formula & symmetry & method & remark & result \\
\hline
GeMn$_2$Ti & Fm$\bar{3}$m, no. 225 & DFT (r2SCAN) & metallic, and in good metals electrons carry most of the heat & Pugh ratio (K/G) 1.79; speed of longitudinal sound waves 4.93 km s⁻¹; sound velocity v$_T$ (shear mode) 2.79 km s⁻¹; Debye-averaged speed of sound 3.10 km s⁻¹; characteristic Debye temperature Θ 383 K; κ$_L$,min 1.0 W/(m·K) \\
NaNiP3O9 & R3 & r2SCAN+U & - & valence band effective density of states N$_v$ at room temperature 2e+21 cm⁻³; energy separation to the next valence band of the same spin 0.00 eV; magnitude of the VBM offset between spin channels 0.02 eV \\
AsCoNb$_4$ & P4/mcc, no. 124 & DFT (r2SCAN) & - & electron occupation of the 4d subshell per niobium atom 4.3; Nb 4d-band center vs. E$_F$ (occupied states) -2.17 eV; electron occupation of the 3d subshell per cobalt atom 7.8; Co 3d-band center vs. E$_F$ (occupied states) -2.32 eV; electron occupation of the 4s subshell per arsenic atom 1.5; As 4s-band center vs. E$_F$ (occupied states) -12.48 eV \\
HfInTe$_2$ & P$\bar{3}$m1, no. 164 & r2SCAN+rVV10 & - & unscreened Drude plasma frequency ħω_p 3.82 eV; lowest bare plasma energy over all polarisations 3.23 eV; lowest plasmon excitation energy 15.22 eV; quasi-static Q$_{LSPR}$ (−ε$_1$/ε$_2$) at 633 nm 0.09; solar energy absorption of an opaque layer 56 %; visible light transmittance of a 10 nm film 51 % \\
AuNiPdSc & I$\bar{4}$m2, no. 119 & DFT (r2SCAN) & - & electron occupation of the 5d subshell per gold atom 9.6; Au 5d-band center vs. E$_F$ (occupied states) -5.03 eV \\
GaRhMoO6 & P42nm & DFT (r2SCAN) & - & theoretical electronic band gap 0.41 eV \\
AgCa$_3$In$_3$Si$_2$ & P$\bar{6}$2m, no. 189 & DFT (r2SCAN) & - & electron occupation of the 3p subshell per silicon atom 3.5; Si 3p-band center vs. E$_F$ (occupied states) -2.36 eV \\
F$_6$MoTi & C2/m, no. 12 & r2SCAN+U & - & titanium electric field gradient (V$_{zz}$) 8.09 ×10²¹ V/m²; EFG asymmetry parameter η at the Ti site 0.01; absolute value of the nuclear quadrupole coupling constant of titanium 48.3 MHz; maximum titanium nuclear quadrupole resonance (NQR) frequency 10.3 MHz; molybdenum electric field gradient (V$_{zz}$) 3.82 ×10²¹ V/m²; EFG asymmetry parameter η at the Mo site 0.01 \\
C$_2$SSbV$_4$ & P$\bar{6}$m2, no. 187 & DFT (r2SCAN) & - & bulk modulus 151 GPa \\
betaI-CoLi$_2$O$_4$Si & - & hybrid DFT (HSE06) & - & theoretical electronic band gap 5.03 eV \\
spinel Sn3N4 & Fd-3m & DFT (r2SCAN) & - & Pugh ratio (K/G) 1.75; speed of longitudinal sound waves 6.67 km s⁻¹; sound velocity v$_T$ (shear mode) 3.80 km s⁻¹; Debye-averaged speed of sound 4.23 km s⁻¹; characteristic Debye temperature Θ 533 K; κ$_L$,min 1.4 W/(m·K) \\
DyK$_2$S$_4$Tm & P2/m, no. 10 & r2SCAN+rVV10 shifted to the HSE06 gap & - & index of refraction at 589 nm for light polarized perpendicular to the ab-plane 2.17; refractive index for 589 nm light polarised parallel to the b-axis 2.30; index of refraction along a at a wavelength of 589 nm 2.30 \\